Simulation summary

scalar-relativistic r2SCAN gives an isolated pair of neutral P and Cd atoms (lowest electronic state found) an E(next) − E(lowest) for the electron configurations found at R = 2 Å of 0.41 eV, an E(next) − E(lowest) for the electron configurations found at R = 2.2 Å of 0.04 eV, an E(next) − E(lowest) for the electron configurations found at R = 2.4 Å of 0.41 eV and an E(next) − E(lowest) for the electron configurations found at R = 2.6 Å of 0.72 eV. scalar-relativistic r2SCAN predicts that a two-atom system of uncharged Li and Br in free space (lowest-energy electronic solution found) has an E(next) − E(lowest) for the electron configurations found at R = 0.35 Å of 0.79 eV. scalar-relativistic r2SCAN gives an isolated pair of neutral In and Lu atoms (lowest electronic state found) an E(next) − E(lowest) for the electron configurations found at R = 2.6 Å of 0.77 eV. scalar-relativistic r2SCAN gives a two-atom system of uncharged N and Mn in free space (lowest-energy electronic solution found) an E(next) − E(lowest) for the electron configurations found at R = 0.125 Å of 0.40 eV, an E(next) − E(lowest) for the electron configurations found at R = 0.15 Å of 0.36 eV, an E(next) − E(lowest) for the electron configurations found at R = 0.2 Å of 0.05 eV, an E(next) − E(lowest) for the electron configurations found at R = 0.25 Å of 0.40 eV, an E(next) − E(lowest) for the electron configurations found at R = 0.3 Å of 0.46 eV and an E(next) − E(lowest) for the electron configurations found at R = 0.35 Å of 0.35 eV. scalar-relativistic r2SCAN predicts that a two-atom system of uncharged Ni and Bi in free space (lowest-energy electronic solution found) has an E(next) − E(lowest) for the electron configurations found at R = 0.8 Å of 0.27 eV, an E(next) − E(lowest) for the electron configurations found at R = 0.9 Å of 0.66 eV, an E(next) − E(lowest) for the electron configurations found at R = 1 Å of 0.50 eV, an E(next) − E(lowest) for the electron configurations found at R = 1.1 Å of 0.86 eV, an E(next) − E(lowest) for the electron configurations found at R = 1.2 Å of 0.04 eV and an E(next) − E(lowest) for the electron configurations found at R = 1.3 Å of 0.67 eV. scalar-relativistic r2SCAN predicts that an isolated pair of neutral Pd and Sb atoms (lowest electronic state found) has an E(next) − E(lowest) for the electron configurations found at R = 0.35 Å of 0.35 eV, an E(next) − E(lowest) for the electron configurations found at R = 0.4 Å of 0.34 eV, an E(next) − E(lowest) for the electron configurations found at R = 0.45 Å of 0.92 eV, an E(next) − E(lowest) for the electron configurations found at R = 0.5 Å of 0.21 eV, an E(next) − E(lowest) for the electron configurations found at R = 0.7 Å of 0.58 eV and an E(next) − E(lowest) for the electron configurations found at R = 0.8 Å of 0.89 eV. scalar-relativistic r2SCAN gives a two-atom system of uncharged Kr and Ba in free space (lowest-energy electronic solution found) an E(next) − E(lowest) for the electron configurations found at R = 1.1 Å of 0.14 eV, an E(next) − E(lowest) for the electron configurations found at R = 1.2 Å of 0.44 eV, an E(next) − E(lowest) for the electron configurations found at R = 1.3 Å of 0.29 eV, an E(next) − E(lowest) for the electron configurations found at R = 1.4 Å of 0.31 eV, an E(next) − E(lowest) for the electron configurations found at R = 1.5 Å of 0.51 eV and an E(next) − E(lowest) for the electron configurations found at R = 1.6 Å of 0.02 eV. scalar-relativistic r2SCAN predicts that a two-atom system of uncharged Co and Au in free space (lowest-energy electronic solution found) has an E(next) − E(lowest) for the electron configurations found at R = 2 Å of 0.11 eV and an E(next) − E(lowest) for the electron configurations found at R = 2.2 Å of 0.09 eV.